Calculated properties

| crystal | space group | system | method | remark | result |
|---|---|---|---|---|---|
| AlN | - | Va_Al–Zr_Al pair, charge -1, spin 1/2, about C1 symmetry, nucleus: Al with 4 N at 1.87 to 1.89 Å, 1.87 Å from the atom with the most spin | r2SCAN on HSE06 geometries | the sign means little, as η is near 1 | e²qQ/h of ²⁷Al -3.24 MHz |
| α-Al2O3 | R-3c, no. 167 | Va_O–Hf_Al pair, charge -1, spin 1, about C1 symmetry, nucleus: Al with 5 O at 1.83 to 2.07 Å, 2.65 Å from the atom with the most spin, mean of 2 alike | r2SCAN on HSE06 geometries | the ground state is unsure | e²qQ/h of ²⁷Al -9.02 MHz; site spin magnetisation (Voronoi-cell integration) 0.192 electrons |